amorphous SiBCN with 8% H (modelled as Si28B24N54C8H10), reaction B-N + H2 → B-H + H-N of one molecule with one B-N bond, at one 1.46 Å bond picked for a low transition state, with the attacked B bonded to 1 N and 2 C, and the leaving N to 1 B and 2 Si at angles of 98° and 130° to the bond
functional: rev-vdW-DF2 on r2SCAN+rVV10 geometries
remark: not checked against measurements; the glass is a bond-switching model; this glass's gap and easiest reactions may be those of defects
energy of the pre-reaction complex relative to the gas-phase molecule and the bare glass: -0.19 eV

rocksalt MgO, Au_Mg, charge -1, no free-carrier scattering, 1e20 defects/cm³
functional: HSE06 (partly with r2SCAN force constants) + T-matrix and Boltzmann transport
remark: the same calculation in r2SCAN missed its lab check on dopants that give free carriers; the defect's scattering is probably a little low; may not be converged in the phonon mesh
phonon thermal conductivity at 300 K with defect-induced force-constant changes but no mass difference: 41.3 W/(m·K)

clean TiN(100), N atom (bonded to 2 C and Hf) of intact adsorbed Hf(NMe2)4, coverage 0.86 per nm²
functional: r2SCAN ΔSCF on r2SCAN+rVV10 geometries
remark: not checked against measurements
initial-state contribution to ΔEB(N 1s), referred to the vacuum level by adding the adsorbate-free slab's work function, relative to the N site with one Hf and 2 C neighbors in Hf[N(CH3)2]4(g): 0.12 eV

isolated neutral Na–Si atom pair, lowest electronic state found, positive if the Si end is positive
functional: scalar-relativistic r2SCAN
μ(R = 0.1 Å): 2.65 D
μ(R = 0.125 Å): 2.31 D
μ(R = 0.15 Å): 1.97 D
μ(R = 0.2 Å): 1.46 D
μ(R = 0.25 Å): 1.19 D
μ(R = 0.3 Å): 1.10 D

aqueous cleavage of the Si-N bond of Si(OSi(OH)3)(OH)2-NHSiH3 (a cluster model of nitride with silica on it) by HF with H3O⁺, 3 further explicit waters, etchant at 1 mol/L, its parts already together, associative path
functional: PBE0-D3(BJ)/SMD//B3LYP-D4
remark: this method missed its lab check; ωB97M-V's Si-N barriers are far below those from measured etch rates
free energy of activation ΔG_act (25 °C, max. rise from reactants or any prior minimum): 28.7 kJ/mol
common logarithm of the transition-state theory (TST) rate per bond per second with 1 molar pre-associated etchant at 25 °C: 7.8

polar orthorhombic (Pca21) HfO2 with Yb on 12.5% of the cation sites and compensating vacancies on 3.12% of the O sites, stress-free, one quasi-random Hf28Yb4O62 cell, uniform polarization reversal through the tetragonal structure
functional: r2SCAN+rVV10
remark: not checked against measurements
energy barrier for polarization reversal: 38.8 meV per formula unit
energy of the switched state referenced to the as-built state, dopants staying on the same sites: 32.4 meV per formula unit
spontaneous polarisation along c, taken as half the switched charge: 39.0 μC cm⁻²

low-density amorphous form of SiO2, one HCl molecule
functional: r2SCAN on r2SCAN+rVV10 geometries
remark: not checked against measurements; the glass is a bond-switching model
dissolution energy at the most favourable site (referenced to the free gas, negative for binding, 5-cell median): -0.21 eV

substitutional Ta at a lattice site 2.2 Å below the stepped Ir(211) surface
functional: rev-vdW-DF2
remark: this method missed its lab check on pure metals
substitution energy E_sub (Ta on the Ir site, elemental solid reference states): -2.48 eV
segregation energy ΔE_seg referenced to a like site 4.6 Å beneath the surface (negative values favour this site): -0.48 eV

the reaction CH2NH* → CH2* + NH* on Ni-terminated δ-Ni2Si(100) (axes b < a < c)
functional: rev-vdW-DF2
d(C–N) at the transition state for the bond being cleaved: 2.18 Å
ν‡ (magnitude of the imaginary frequency, fixed slab): 329 1/cm
net Bader charge on the adsorbate in the activated complex: -1.13 e
change in forward activation energy on including zero-point energy: -0.12 eV

an adlayer of SiF on Si-terminated TiSi(210) (axes b < c < a), 0.97 nm² cell
functional: optB88-vdW//rev-vdW-DF2
remark: not checked against measurements; lies above a mixture of thinner and denser layers in rev-vdW-DF2
mean formation energy per adsorbate at 4.1 per nm², referenced to HF(g), SiH4(g) and H2(g): -1.43 eV

the reaction CH3CHC* → CH2CHC* + H* on Si-terminated PtSi(011) (axes b < a < c)
functional: RPBE//rev-vdW-DF2
remark: the surface itself rearranges
activation energy from the adsorbed reactant: 1.29 eV

diamond cubic Si (Fd-3m, cubic), Ti_Si, in its lowest form at each charge
functional: HSE06 hybrid DFT
relaxation volume in charge state 0: 9.3 Å^3
biaxial strain coefficient of the formation energy, (001) plane, tensile strain positive, charge state q = 0: -72 meV/%
strain derivative of the defect formation energy under uniaxial tension along [110], charge state 0: -34 meV/%

amorphous phase of In-Ga-Zn-O with 2:2:1 cation stoichiometry, In atom (neighbours O at 2.11, 2.16, 2.16, 2.17, 2.28 and 2.39 Å; nearest metal Ga at 3.06 Å; 2.95 Å from the defect) at interstitial H (charge 0; as H on metal; nearest metals Zn at 1.7 Å, Ga at 1.9 Å, In at 2.9 Å, Ga at 3.1 Å and In at 3.1 Å)
functional: LAK on r2SCAN geometries
remark: a learned potential made the glass; the structure isn't a minimum in HSE06; the isotropic part lacks core polarization; this form is never the stable one in HSE06
isotropic hyperfine parameter a for In-115: -46.2 MHz
¹¹⁵In A-tensor principal value (smallest by absolute value): -45.3 MHz
A_mid(¹¹⁵In) (hyperfine principal value of intermediate magnitude): -45.3 MHz
principal value of A(¹¹⁵In) with the largest magnitude: -48.1 MHz

reaction Mo(C6H6)* → Mo(cyclo[CCHCHCHCHCH])* + H* on Si-terminated tetragonal MoSi2(112)
functional: harmonic transition-state theory on rev-vdW-DF2
remark: this method missed its lab check on barriers
log10 of the forward rate coefficient in s⁻¹ at 200 °C: -5.6
log10 of the forward rate coefficient in s⁻¹ at 300 °C: -2.3
log10 of the forward rate coefficient in s⁻¹ at 400 °C: 0.0
log10 of the backward rate constant in site⁻¹ s⁻¹ at 300 °C and unit coverages: -4.0

borosilicate glass with a 4:15 molar ratio of boron to silicon (model composition Si30B8O72), reaction Si-O + H2O → Si-OH + H-O of one molecule with one Si-O bond, at one 1.62 Å bond picked as typical, with the attacked Si bonded to 4 O, and the leaving O to 2 Si at an angle of 136° to the bond, before the molecule comes
functional: r2SCAN+rVV10
remark: the glass is a bond-switching model
QTAIM charge of the attacked Si center: 3.27 e
AIM charge on the departing oxygen atom: -1.63 e

Mo(110)/a-SiO2/Mo(110) MIM structure with 1.8 added oxygen atoms per nm², Mo atom (bonded to 1 O at 2.31 Å, 10 Mo at 2.56 to 3.30 Å and 1 Si at 2.80 Å; 3.9 Å from the defect's centre; 0.3 Å outside the electrode's outer plane) at Cl on O's site (2.0 Å into the amorphous SiO2 from the electrode's outer plane) in a stack
functional: LAK ΔSCF on r2SCAN geometries
remark: atoms' shifts narrowly missed their lab check; one small model of the interface; the stack has a lower, rebuilt form; includes a wider rearrangement of the stack; atoms move off their sites
EB(Mo 3d, with defect) − EB(Mo 3d, same atom without defect): 0.11 eV